Calculated properties

According to GGA-PBEsol, a (110) thin film of HfPtPb (about 11 Å thick, with silicon in place of the outermost lead) has a D(E) averaged from about 0.2 eV below to about 0.2 eV above E$_F$ of 0.409 states/eV per atom.

According to PBEsol+DMFT, the Ba$_2$FeBiO$_6$(110) surface in Fm-3m, no. 225 (11.7 Å thin film) (remark: not the ground state) has a largest local d moment surviving at long times in the paramagnet of 3.342 μB and an instantaneous d-shell moment (maximum over sites) of 3.553 μB.

According to PBEsol+U, a (001) thin film of NdTe (about 10 Å thick, with lanthanum in place of the outermost neodymium) (remark: doubtful: the run may have ended in a false, metastable or unconverged electronic or spin state) has a magnetic moment per atom of 0.69 μB/atom.

At the HSE level, the (0001) surface of CoNi2Al4 in R-3m (6.5 Å film) shows a work function Φ of 4.65 eV.

At the GGA-PBEsol level, the NbW$_4$Mo(11-20) surface in P3m1, no. 156 (9.0 Å thin film) (remark: doubtful) shows a D(E) averaged from about 0.2 eV below to about 0.2 eV above E$_F$ of 0.666 states/eV per atom.

According to r²SCAN, the (010) surface of Bi3PS3 in P21/m (8.1 Å film) (remark: doubtful: it includes the strain energy of another functional's geometry) has a surface energy γ of 0.28 J/m².

According to BEEF-vdW, a sheet of Hf3Ta2Se10 in C2/m (2 layers) has a D(E) averaged from about 0.2 eV below to about 0.2 eV above E$_F$ of 0.355 states/eV per atom.

At the LDA level, a 2D sheet of HPbOI in C2/m, no. 12 (layer count 2) shows an energy of cleavage of 0.48 J/m².

According to rev-vdW-DF2, the Nb$_2$W$_2$Mo(110) surface in Fmm2, no. 42 (9.1 Å thin film) (remark: doubtful: it includes the strain energy of another functional's geometry) has a surface energy γ of 3.23 J/m².

At the SOGGA level, Hf$_2$Mn$_3$Ge in P6$_3$/mmc, no. 194 (remark: doubtful: it includes the strain energy of another functional's geometry) shows a ΔH$_f$ of -0.48 eV/atom.

According to WC, the Rh$_5$Cu(101) surface in P4/mmm, no. 123 (10.4 Å thin film) (remark: doubtful: it includes the strain energy of another functional's geometry) has a surface energy γ of 2.58 J/m².

At the HISS level, Nb$_8$Mn$_3$Fe$_5$ in Pm-3m, no. 221 (remark: doubtful: it includes the strain energy of another functional's geometry) shows a NbMn–NbFe mixing energy (Pm-3m endmembers as reference) of -64.34 meV per atom.